DFT results

According to r2SCAN, AgHgAsO4(101) surface in Fdd2 has a surface formation energy of 0.50 J m⁻².